Calculations on orthorhombic GaAl₂P₃ (Imm2, no. 44) ((001) plane strained biaxially by +3%, remaining dimensions unchanged) with RS-DDH yield a calculated smallest direct gap of 2.659 eV.

With DFT-r2SCAN, we obtain for monoclinic HfMoGe₄ (C2/m, no. 12) (remark: without LO-TO splitting) a highest zone-center phonon frequency of 225 cm-1.

Calculations on CsLuSe2 (P63/mmc) with DFT-r2SCAN yield a formation energy of -1.96 eV/atom.

With DFT (LDA), we obtain for monoclinic Ag₂Au₂Al (C2/m, no. 12) (remark: doubtful: the cell and its end members may not have kept one structure) an energy of mixing from Au4Al and Ag4Al in the I4/m structure of -46.95 meV/atom.

Calculations on tetragonal Cd₃Pt₄Ga (I4/mmm, no. 139) with DFT-PBEsol (remark: without LO-TO splitting) yield a highest zone-center phonon frequency of 196 cm-1.

Calculations on rhombohedral GaAl₆P₆As (R3m, no. 160) with revPBE0 (remark: without LO-TO splitting) yield a highest zone-center phonon frequency of 491 cm-1.

Calculations on trigonal CdZn₂Se₃ (P3m1, no. 156) (external pressure of 1.5 GPa) with PET-OMat-S (machine-learned potential) yield a lowest optical phonon at the zone centre (negative if imaginary) of 36.14 cm⁻¹.

Calculations on SrCuSi3 (I4mm) with DFT-PBEsol yield a density of states within about 0.2 eV of the Fermi level of 0.205 states/eV per atom, a Drude plasma energy (mean over directions) of 5.302 eV, a Drude plasma energy (in the basal plane) of 6.242 eV, a Drude plasma energy (along c) of 2.531 eV, a resistivity times mean free path, ρλ (mean over directions) of 18.23 10⁻¹⁶ Ω m² and a resistivity times mean free path, ρλ (in the basal plane) of 13.71 10⁻¹⁶ Ω m².